Calculated properties

Calculations on O3-NaScO2 with r2SCAN, quasi-harmonic to first order yield an α_V/3 at 300 K (r2SCAN) of 13.5 ×10⁻⁶ K⁻¹, a mean linear CTE (300–1000 K, r2SCAN) of 15.3 ×10⁻⁶ K⁻¹, a r2SCAN Grüneisen parameter γ at 300 K of 1.53 and a r2SCAN thermal pressure coefficient at 300 K of 4.33 MPa/K.